Simulation summary

| formula | space group | method | result |
|---|---|---|---|
| (NH₄)₂B₄O₇·H₂O | C2 | r2SCAN+rVV10 | density 1.59 g/cm³; energy above competing phases 29 meV/atom; cohesive energy 4.86 eV/atom |
| NbAlSe₄Br₄ | P1̄ | HSE06 hybrid DFT | computed band gap 0.47 eV |